Simulation summary

Within r²SCAN, Si3O4F4 (I4/mcm, #140) is found to have an ε_elec from r2SCAN of 1.84.
Within r²SCAN, GaPdLi2 (F-43m, #216) is found to have a theoretical density of 5.71 g/cm3, a cohesive energy of 3.06 eV atom⁻¹ and a Fermi-level density of states of 0.34 per eV per atom.
Within GGA-PBE, MnSbO3 (C2/c) is found to have a magnetic moment per atom of 0.80 Bohr magnetons per atom.
Cr4CN2Cl2 (P-3m1, #164) was studied in r2SCAN+rVV10, where its magnetic moment per atom equals 0.00 Bohr magnetons per atom.
PtPd2Na2S4 (Immm, #71) was studied in HSE, where its computed energy gap equals 1.61 eV.
Within r²SCAN, La3MnAsO3Te (P4/nmm) is found to have a theoretical density of 6.34 g/cm3 and a cohesive energy of 6.00 eV atom⁻¹.
Within r²SCAN, Ta2CN (P4/mmm) is found to have a compression modulus of 347 GPa.
Within HSE, Mo3TlS3 (P63/m, #176) is found to have a volume per atom of 21.6 Å³ per atom.
Within r²SCAN, Eu2BrClF2 (P4/nmm) is found to have a formation energy of -3.39 eV atom⁻¹.
Within r²SCAN, YB3O6 (P1) is found to have a volume per atom of 8.4 Å³ per atom.
Ba2BiAt (P63/mmc) was studied in HSE, where its computed energy gap equals 1.55 eV.
Within HSE, CsTaO3 (R3m) is found to have a computed smallest direct band-gap energy Eg,dir of 5.05 eV.
Sn2Ge5Te2I10 (P-3m1, #164) (gap: HSE06, wavelength: 589, thickness: 500) was studied in r2SCAN+rVV10, where its computed Kane parameter Ep for the transition across the lowest direct bandgap equals 0.07 eV.
Within r2SCAN+rVV10, KBSe3 (Cc, #9) (without spin polarization) is found to have a volume per atom of 24.9 Å³ per atom.
NiLaNaO4 (P4/nmm, #129) was studied in r2SCAN+rVV10, where its theoretical density equals 5.58 g/cm3, its E_compound − E_competing phases equals 127 meV atom⁻¹, its cohesive energy equals 5.18 eV atom⁻¹ and its Fermi-level density of states equals 0.17 per eV per atom.
Mn2FeIr (P4/mmm) was studied in r²SCAN, where its magnetic moment per atom equals 0.65 Bohr magnetons per atom.